DFT results

Ta3Mo in I4/mmm, neutral Ta vacancy (site 3 of 3), 32-atom cell by TM -> near-Fermi-level density of states (DOS, window half-width ≈ 0.4 eV) 1.074 states/eV per atom
MgMnHfSe4 in Imma, No. 74, silver incorporated on the manganese sublattice, substitution level 1/4 by B3PW91 (remark: doubtful: the moment doesn't fit the electron count, so bands are partly filled on this k-mesh) -> calculated max. energy gap near EF 0.582 eV, calculated ε(lowest unoccupied) − ε(highest occupied) 0.000 eV, total magnetization of the cell 5 μB, largest local magnetic moment (spin contribution) 4.447 μB
MgAuAg3 in C2/c, No. 15, copper incorporated on the magnesium sublattice, substitution level 1/6 by r2SCAN -> lattice parameter a 4.056 Å, b-axis lattice constant 21.02 Å, lattice constant c 4.023 Å, average distance from the dopant site to its 12 nearest neighbors 2.862 Å, relative change in mean atomic volume -1.040 %
half-Heusler TaCoSn in F-43m, (110) surface, 10.4 Å film by TASK (remark: doubtful: the gap is so narrow that the bands may be crossed or inverted) -> calculated smallest valence-to-conduction band gap at the same k-point 0.074 eV
NbMo3Fe8 in P3m1, No. 156 by PBEsol+DMFT -> largest local d moment surviving at long times in the paramagnet 0.567 μB, maximum short-time (τ = 0) d-shell moment 1.883 μB
TiMo2NbSe8 in Pmm2, No. 25, neutral vacancy on the selenium sublattice (next to 2 Mo and 1 Ti), 24-site supercell by r²SCAN+rVV10 -> average outward displacement of the defect's nearest neighbors 0.213 Å, greatest distance moved by any host atom 0.562 Å
TiMnSb in Pnma, (010) surface, 5.7 Å film by PBEsol (remark: doubtful) -> magnetic moment per atom 0.54 Bohr magnetons per atom
Ga3AlN3As in Pm, No. 6 by HSE06 -> near-Fermi-level density of states (DOS, window half-width ≈ 0.4 eV) 0.030 states/eV per atom
InGaAlP3(010) surface in Cc, No. 9, 17.8 Å thick film by r2SCAN -> EA 3.98 eV
IrBi2O6 in Pc, No. 7, tin incorporated on the bismuth sublattice (site 2 of 2), doped with 25% tin by r²SCAN+D3(BJ)-ATM -> near-Fermi-level density of states (DOS, window half-width ≈ 0.4 eV) 0.400 states/eV per atom
ordered AlP0.4As0.6 in C2, No. 5 by PBEsol -> bulk modulus B0 78 GPa
Ti2Ag in I4/mmm by HSEsol -> near-Fermi-level density of states (DOS, window half-width ≈ 0.4 eV) 0.431 states/eV per atom
ScSbSe2Te, neutral Se vacancy (next to 2 Sb and 1 Sc) in a sheet, 30-atom cell by HSEsol -> calculated max. energy gap near EF 0.446 eV, calculated ε(lowest unoccupied) − ε(highest occupied) 0.446 eV
TiIrCoAl in P4mm, No. 99 by r2SCAN -> lattice parameter a 3.017 Å, lattice constant c 5.799 Å
Mo4InGeC2 in P-6m2, No. 187, chlorine incorporated on the carbon sublattice, substitution level 1/8 by PBEsol -> ΔE_sub 3.02 eV
ScAgTe2 in R3m, neutral Ag-on-Te antisite (4-fold site), 28-atom cell, from the pure elements by PBEsol -> formation energy 3.00 eV